First-principles data

formula  space group  case  functional  mean atomic volume [A^3/atom]
BAlN2  P-4m2  -  MACE-MPA-0 (machine-learned potential)  8.1
monoclinic Mo3TaN4  #10  +2.25% [001] uniaxial strain  DFT (PBE)  10.4